Within HSE06, CdPbSrO4 (space group P2/m) is found to have a calculated band gap Eg of 2.14 eV. NbCaO4 (space group P-1) was studied in HSE06, where its calculated band gap Eg equals 4.71 eV. CuNiY (space group Pmma) was studied in r2SCAN, where its average volume per atom equals 17.7 Å^3/atom. Interstitial Mg in Hg2SnSiP4 (space group I-4) was studied in r2SCAN (remark: with one Hg atom pushed out of its site), where its relaxation volume of one Mg interstitial equals 40.0 Å^3.